At the r2SCAN meta-GGA level, Li substituting for Be in BeCdSn2As4 (I-42m) (1 in 5) shows an energy of substitution of 0.40 eV.
At the BEEF-vdW level, the neutral point defect Ti_{Ru} in Ti2RuPt5 (Pbam, no. 55) (32-atom cell, from the pure elements) (remark: doubtful: it includes the strain energy of another functional's geometry) shows a defect formation enthalpy ΔHf of -0.52 eV.
According to HSE06 hybrid DFT, the point defect Br_{S} (site 1 of 2) in Sc4S3 (Cmmm, no. 65) (1 in 12) has a D(E) averaged from about 0.4 eV below to about 0.4 eV above EF of 0.449 states/eV per atom.
At the r2SCAN+rVV10 level, the neutral point defect Va_{O} (site 3 of 4) in FePO4 (P-1, no. 2) (36-atom cell, from the pure elements) (remark: doubtful: it includes the strain energy of another functional's geometry) shows a defect formation enthalpy ΔHf of 4.56 eV.